Formula & Space group & Functional & Remark & Result \\
\hline
Zn4Cu2Fe & I4/mmm & PET-OMat-S (machine-learned potential) & - & shear modulus (VRH average) 17.08 GPa; Young's modulus (Voigt–Reuss–Hill average) 48.13 GPa; second-order elastic constant C11 154.8 GPa; second-order elastic constant C12 22.48 GPa; second-order elastic constant C13 84.01 GPa; second-order elastic constant C33 111.1 GPa \\
Nb2CSb & R-3m & PET-OMat-S (machine-learned potential) & - & shear modulus (VRH average) 51.94 GPa; Young's modulus (Voigt–Reuss–Hill average) 140.3 GPa; second-order elastic constant C11 236.7 GPa; second-order elastic constant C12 102.1 GPa; second-order elastic constant C13 123.6 GPa; second-order elastic constant C33 241.4 GPa \\
Cu2CaSiTe4 & I-42m & HSE & doubtful: the cell is unstable against strain in DFT & shear modulus (VRH average) 11.57 GPa; Young's modulus (Voigt–Reuss–Hill average) 31.83 GPa; second-order elastic constant C11 63.48 GPa; second-order elastic constant C12 43.83 GPa; second-order elastic constant C13 36.72 GPa; second-order elastic constant C33 41.02 GPa \\
chalcopyrite TlCuSe2 & - & GGA-PBEsol & - & shear modulus (VRH average) 18.88 GPa; Young's modulus (Voigt–Reuss–Hill average) 50.95 GPa; second-order elastic constant C11 70.46 GPa; second-order elastic constant C12 49.57 GPa; second-order elastic constant C13 49.07 GPa; second-order elastic constant C33 71.61 GPa \\
Na3IF2 & P-3m1 & LDA & - & shear modulus (VRH average) 17.57 GPa; Young's modulus (Voigt–Reuss–Hill average) 45.14 GPa; second-order elastic constant C11 65.80 GPa; second-order elastic constant C12 29.71 GPa; second-order elastic constant C13 26.96 GPa \\
Al4RuTi & Amm2 & SevenNet-l3i5 (machine-learned potential) & - & shear modulus (VRH average) 39.37 GPa; Young's modulus (Voigt–Reuss–Hill average) 106.1 GPa; Poisson's ratio (Voigt–Reuss–Hill average) 0.347; aggregate compressional wave velocity V_P 5.975 km/s; isotropic aggregate V_S 2.892 km/s; Debye characteristic temperature from elastic data 391.5 K \\
AuK5Br4 & C2/m & PET-OMAD-S (machine-learned potential) & - & shear modulus (VRH average) 7.51 GPa; Young's modulus (Voigt–Reuss–Hill average) 19.30 GPa; Poisson's ratio (Voigt–Reuss–Hill average) 0.284; aggregate compressional wave velocity V_P 2.734 km/s; isotropic aggregate V_S 1.500 km/s; Debye characteristic temperature from elastic data 151.6 K \\
AlMgAsO & Pca2_1 & MACE-MPA-0 (machine-learned potential) & - & shear modulus (VRH average) 22.69 GPa; Young's modulus (Voigt–Reuss–Hill average) 61.73 GPa; highest Γ-point phonon frequency of the simulation cell 559.6 1/cm; Poisson's ratio (Voigt–Reuss–Hill average) 0.361; aggregate compressional wave velocity V_P 5.494 km/s; isotropic aggregate V_S 2.565 km/s \\
PdNbTiHf & P4mm & SevenNet-0 (machine-learned potential) & doubtful: it relaxed to a cell whose proportions differ from the given one's by over 8% & shear modulus (VRH average) 17.37 GPa; Young's modulus (Voigt–Reuss–Hill average) 50.21 GPa; second-order elastic constant C11 175.7 GPa; second-order elastic constant C12 148.6 GPa; second-order elastic constant C13 142.7 GPa; second-order elastic constant C33 156.1 GPa \\
Y2MgB6 & P6/mmm & PET-MAD-S 1.6 (machine-learned potential) & - & shear modulus (VRH average) 116.7 GPa; Young's modulus (Voigt–Reuss–Hill average) 272.0 GPa; second-order elastic constant C11 335.8 GPa; second-order elastic constant C12 76.66 GPa; second-order elastic constant C13 40.90 GPa; second-order elastic constant C33 251.4 GPa \\
InAgAuNi & I-4m2 & MACE-MPA-0 (machine-learned potential) & - & shear modulus (VRH average) 24.98 GPa; Young's modulus (Voigt–Reuss–Hill average) 69.49 GPa; second-order elastic constant C11 121.6 GPa; second-order elastic constant C12 94.22 GPa; second-order elastic constant C13 98.89 GPa; second-order elastic constant C33 129.9 GPa \\
Zn3PdNi2Rh3Al3 & Imm2 & r²SCAN & doubtful: the cell is unstable against strain in DFT & shear modulus (VRH average) 62.14 GPa; Young's modulus (Voigt–Reuss–Hill average) 167.8 GPa; Poisson's ratio (Voigt–Reuss–Hill average) 0.350; aggregate compressional wave velocity V_P 5.572 km/s; isotropic aggregate V_S 2.674 km/s; Debye characteristic temperature from elastic data 381.8 K \\
FrK2F3 & P-3m1 & SG4 & - & shear modulus (VRH average) 14.06 GPa; Young's modulus (Voigt–Reuss–Hill average) 35.77 GPa; second-order elastic constant C11 44.17 GPa; second-order elastic constant C12 16.44 GPa; second-order elastic constant C13 18.30 GPa \\
MgZr3 & P-6m2 & PET-OMat-S (machine-learned potential) & - & shear modulus (VRH average) 28.52 GPa; Young's modulus (Voigt–Reuss–Hill average) 75.32 GPa; second-order elastic constant C11 105.3 GPa; second-order elastic constant C12 52.56 GPa; second-order elastic constant C13 44.43 GPa; second-order elastic constant C33 138.0 GPa \\
ordered Al0.25Ga0.75P0.25As0.5Sb0.25 & P1 & SevenNet-0+D3(BJ) (machine-learned potential) & - & shear modulus (VRH average) 24.82 GPa; Young's modulus (Voigt–Reuss–Hill average) 66.17 GPa; highest Γ-point phonon frequency of the simulation cell 381.1 1/cm; Ga4PAs2Sb–Al4PAs2Sb mixing energy (I-4 endmembers as reference) -6.247 meV atom⁻¹; Poisson's ratio (Voigt–Reuss–Hill average) 0.333; empirically estimated Vickers hardness 3.748 GPa \\
ordered Mg0.5Cd0.5Se0.75Te0.25 & Pm & PET-OMat-S (machine-learned potential) & - & shear modulus (VRH average) 14.59 GPa; Young's modulus (Voigt–Reuss–Hill average) 39.14 GPa; Poisson's ratio (Voigt–Reuss–Hill average) 0.342; aggregate compressional wave velocity V_P 3.705 km/s; isotropic aggregate V_S 1.817 km/s; Debye characteristic temperature from elastic data 195.6 K \\
In5Al2Sb7 & R3m & PET-OMat-S (machine-learned potential) & - & shear modulus (VRH average) 18.28 GPa; Young's modulus (Voigt–Reuss–Hill average) 47.46 GPa; second-order elastic constant C11 66.79 GPa; second-order elastic constant C12 27.08 GPa; second-order elastic constant C13 21.81 GPa; second-order elastic constant C33 77.38 GPa \\
MoCoF6 & R-3 & PET-OMat-S (machine-learned potential) & not the ground state & shear modulus (VRH average) 22.01 GPa; Young's modulus (Voigt–Reuss–Hill average) 51.47 GPa; second-order elastic constant C11 48.41 GPa; second-order elastic constant C12 -0.62 GPa; second-order elastic constant C13 22.86 GPa; second-order elastic constant C33 65.03 GPa \\
In3AgAs2Se2 & P-4m2 & GGA-PBEsol & - & shear modulus (VRH average) 19.17 GPa; Young's modulus (Voigt–Reuss–Hill average) 51.48 GPa; second-order elastic constant C11 87.53 GPa; second-order elastic constant C12 31.13 GPa; second-order elastic constant C13 46.11 GPa; second-order elastic constant C33 70.51 GPa \\
magnesium metaphosphate & P-31m & SevenNet-0 (machine-learned potential) & - & shear modulus (VRH average) 96.08 GPa; Young's modulus (Voigt–Reuss–Hill average) 196.5 GPa; second-order elastic constant C11 284.9 GPa; second-order elastic constant C12 12.49 GPa; second-order elastic constant C13 -15.10 GPa; second-order elastic constant C33 133.8 GPa \\
AgInSTe & I212121 & GGA-PBEsol & - & shear modulus (VRH average) 14.32 GPa; Young's modulus (Voigt–Reuss–Hill average) 39.21 GPa; Poisson's ratio (Voigt–Reuss–Hill average) 0.370; aggregate compressional wave velocity V_P 3.495 km/s; isotropic aggregate V_S 1.590 km/s \\
CuGa2AsS2 & I-4m2 & PBEsol+D3(BJ) & - & shear modulus (VRH average) 36.50 GPa; Young's modulus (Voigt–Reuss–Hill average) 96.08 GPa; second-order elastic constant C11 149.0 GPa; second-order elastic constant C12 42.89 GPa; second-order elastic constant C13 71.09 GPa; second-order elastic constant C33 116.3 GPa \\
Zr2HfGeO8 & C2/m & r²SCAN & - & shear modulus (VRH average) 109.0 GPa; Young's modulus (Voigt–Reuss–Hill average) 281.1 GPa; Poisson's ratio (Voigt–Reuss–Hill average) 0.290; aggregate compressional wave velocity V_P 7.495 km/s; isotropic aggregate V_S 4.078 km/s \\
Ti2RhAl3 & P3m1 & PET-OMat-S (machine-learned potential) & - & shear modulus (VRH average) 17.86 GPa; Young's modulus (Voigt–Reuss–Hill average) 50.86 GPa; second-order elastic constant C11 131.8 GPa; second-order elastic constant C12 113.2 GPa; second-order elastic constant C13 71.34 GPa; second-order elastic constant C33 229.5 GPa \\